Calculated properties

The (001) surface plane of orthorhombic TlCdI3 in Pnma was studied in HSE06, as a correction to r2SCAN, where its E_vac − EC (HSE06) equals 3.37 eV and its HSE06 ionisation potential (IP) for the lowest-energy facet equals 6.38 eV.
The (110) surface plane of weberite Ca2Sb2O7 was studied in HSE06, as a correction to r2SCAN, where its E_vac − EC (HSE06) equals 4.13 eV and its E_vac − E_VBM (HSE06) equals 7.98 eV.
The (001) surface of Y2Ti2O5S2 in I4/mmm was studied in HSE06, as a correction to r2SCAN, where its E_vac − EC (HSE06) equals 4.93 eV and its HSE06 ionisation potential (IP) for the lowest-energy facet equals 6.91 eV.
The (0001) surface plane of trigonal BiGaTeO6 in P312 was studied in HSE06, as a correction to r2SCAN, where its E_vac − EC (HSE06) equals 2.18 eV and its E_vac − E_VBM (HSE06) equals 5.81 eV.